Computed values

We ran PBEsol on a neutral Li vacancy (next to 4 Li, 3 Mg and 3 Si) in Li4CaMgSi2 [R3m] (32-atom cell) and found that its density of states within about 0.4 eV of the Fermi energy is 0.215 states/eV per atom.

When Rb3Ag2AuC6N6 [P-1] is calculated with revPBE, the volume per atom is 29.4 Å³ per atom.

When Cl substituting for F in alpha-KHF2 [I4/mcm] (1 in 16) is calculated with PBEsol, the calculated largest gap near E<sub>F</sub> is 5.858 eV and the calculated HOMO-LUMO gap is 5.858 eV.

When a carbon-on-arsenic substitution (site 2 of 5) in In<sub>6</sub>PAs<sub>5</sub> [P3m1, #156] (1/20 substitution) is calculated with r2SCAN, the substitution energy is 3.49 eV.